Simulation summary

La2Fe2Ga2C in C2/m was studied in r2SCAN, where its avg. spin mag. moment per Fe (own + induced) equals 1.86 μB.